DFT results

surface-bound MoOBr4 on silicon-terminated Mo5Si3(110) | rev-vdW-DF2 | intramolecular Mo–O bond length of the adsorbed species 2.04 Å